ZnCd₂WN₄ (space group No. 7), -0.75% isotropic strain within the (001) plane
functional: GLLB-SC
hole effective mass (harmonic mean over directions): 1.517 m₀

hafnium monocarbide (HfC) (space group No. 194)
functional: PET-OMAD-S (machine-learned potential)
enthalpy of formation: -0.67 eV per atom
expt.: HfC (cubic face-centered, Fm-3m): formation enthalpy = -55 kcal/mol

In₄N₃As (space group No. 38), biaxially strained by +2% in the (010) plane, cell otherwise fixed
functional: GGA-PBE
average nearest-neighbor distance: 2.284 angstrom
shortest As–neighbor distance in the first coordination shell: 2.560 angstrom
longest As–neighbour distance in the first coordination sphere: 2.560 angstrom

Al₃PAs₂ (space group No. 156)
functional: GGA-PBEsol
polycrystalline transverse sound velocity: 3.555 km/s
Debye temperature from elastic constants: 419.9 K